Calculated properties

With HSE06, we obtain for Ca4Al2Ge2AsP (space group Pm, #6) a calculated band gap of 0.46 eV.
With PBEsol+DMFT, we obtain for Sc4CoGa3 (space group Pmm2, #25) a calculated band gap of 0.00 eV.
Calculations on SnSSe (space group Pm, #6) with r2SCAN (remark: doubtful: it includes the strain energy of another functional's geometry) yield an energy of formation of -0.47 eV/atom.
With HSE12, we obtain for BaCo2Si (space group P63/mmc, #194) (-3.6% (0001) biaxial strain) a calculated band gap of 0.00 eV.
Calculations on SrZrSb (space group I4/mmm, #139) (+1.2% (001) biaxial strain) with r2SCAN yield a density of states within about 0.2 eV of the Fermi level of 0.930 states/eV per atom, an energy relative to the unstrained cell of 2.485 meV/atom and a mean in-plane stress, positive in tension of 1.100 GPa.
With LDA, we obtain for MgMo5Se8 (space group F-43m, #216) (constrained to the MgCr5Se8 lattice) (remark: doubtful: the gap is so narrow that the bands may be crossed or inverted) a calculated band gap of 0.08 eV.
With LDA, we obtain for Zr2Ti2CN3 (space group R3m) (-1.2% uniaxial strain along [0001]) a calculated band gap of 0.00 eV.
Calculations on Sn3SSe2Te3 (space group P3m1, #156) with HSE06 (remark: doubtful: it includes the strain energy of another functional's geometry) yield an energy of formation of -0.20 eV/atom.
With r2SCAN, we obtain for PbZn3SeTe3 (space group Amm2, #38) an energy of formation of -0.44 eV/atom.
Calculations on MoSe2 (space group P-6m2, #187) (under 1 GPa pressure) with GFN1-xTB (tight binding) (remark: doubtful: it relaxed to a cell whose proportions differ from the given one's by over 8%) yield a hole mass (harmonic mean over directions) of 1.523 m_e. In the lab, MoSe2 (phase not stated) shows a hole mass of 0.67 m_e (monolayer, spin-resolved, lighter of two spin-split valence bands).
Calculations on Bi2SbS2 (space group C2/m, #12) with HSE06 yield a shortest distance from Sb to its first shell of neighbours of 2.804 Å and a longest distance from Sb to its first shell of neighbours of 3.687 Å.
With PET-OMat-S (machine-learned potential), we obtain for WCrFe (space group Imma, #74) a lowest optical phonon at the zone centre (negative if imaginary) of 117.0 cm⁻¹.
Calculations on CuCdGaS3 (space group Cm, #8) with AM05 yield a calculated band gap of 0.40 eV.
Calculations on SiBi4Se7 (space group P-3m1) (-4.5% biaxial strain in the (0001) plane) with rVV10 yield a volume of 27.2 Å³/atom.
With SevenNet-0 (machine-learned potential), we obtain for CaTl2Se2O8 (space group R-3m, #166) (remark: without LO-TO splitting) a top optical phonon of 858 cm-1.
With SevenNet-l3i5 (machine-learned potential), we obtain for Sc5RuPd4 (space group P4/mmm) a volume of 17.9 Å³/atom.
With mBEEF, we obtain for Mo2IrCo5 (space group Amm2, #38) an energy of formation of -0.04 eV/atom.
With evGW@r²SCAN, we obtain for CuAgAsO3 (space group Pc) a calculated smallest direct gap of 2.220 eV.
Calculations on Zr2Pt2Se7Te (space group P3m1, #156) ([1-100]–[11-20] shear strain: +3.6%) with rMS-RPBEl yield a density of states within about 0.4 eV of the Fermi level of 0.203 states/eV per atom.
Calculations on LaZn2In (space group Pmma, #51) with PET-OMat-S (machine-learned potential) yield an elastic Debye temperature of 207.3 K.
Calculations on Mg2SnSiN4 (space group I-42m, #121) with vdW-DF2 yield an onset of strong absorption (10 per μm) of 3.482 eV, a reflectance at 589 nm of 18.58 %, a refractive index at 589 nm of 2.514, an extinction coefficient at 589 nm of 0.048, a refractive index at 193 nm of 2.347 and an extinction coefficient at 193 nm of 0.970.
Calculations on NiCuIn2 (space group P-6m2, #187) with HISS yield a density of states within about 0.2 eV of the Fermi level of 0.331 states/eV per atom.
Calculations on Ni5Co2Ag4 (space group Cm, #8) with r2SCAN yield a net moment of 0.64 μB/atom.
With r2SCAN, we obtain for NbTa2W5 (space group Pm) a calculated band gap of 0.00 eV.
Calculations on InGaS3 (space group P61) with HSE06 yield a volume of 24.1 Å³/atom.
With HSE06, we obtain for CaAg6Si2 (space group P4/mmm, #123) a bulk modulus of 82 GPa.
With r2SCAN, we obtain for MgHfN2 (space group I41/amd, #141) an energy of formation of -1.77 eV/atom.
With HSE06, we obtain for Ni4S (space group I-42m) (on the lattice of Pd4S) a net moment of 0.46 μB/atom.
Calculations on Mg2ZrTiO6 (space group R3, #146) with PBEsol+DMFT yield a largest lasting moment of a d shell in the paramagnet of 0.000 μB and a largest instantaneous moment of a d shell of 1.158 μB.
With MACE-MPA-0 (machine-learned potential), we obtain for Mn4Fe3Al (space group Immm, #71) a lowest optical phonon at the zone centre (negative if imaginary) of 126.7 cm⁻¹.
With HISS, we obtain for Sr2NiCuP2 (space group P-6m2, #187) a density of states within about 0.2 eV of the Fermi level of 0.176 states/eV per atom, a shear modulus (Hill average) of 43.51 GPa, a Young's modulus (Hill average) of 110.1 GPa, an elastic constant C11 of 149.8 GPa, an elastic constant C12 of 71.54 GPa and an elastic constant C13 of 36.47 GPa.
Calculations on Mg3Cu4Al (space group I4/mmm, #139) with PBEsol yield a volume of 14.4 Å³/atom.